{"formula": "zincblende gallium phosphide", "case": "H_i-S_P, charge state 0", "xc": "r²SCAN", "net Bader charge of one phosphorus atom located 6.0 Å from the centre of the defect [e]": -0.80}
{"formula": "ZB indium phosphide", "case": "H_i-Mg_In, charge 0, atom: P with 1 Mg at 2.45 Å and 3 In at 2.54 to 2.55 Å, 2.4 Å from the defect", "xc": "r²SCAN", "QTAIM atomic charge of P in the ground state [e]": -1.11, "P Bader charge variation ΔQ with respect to the perfect lattice [e]": -0.29}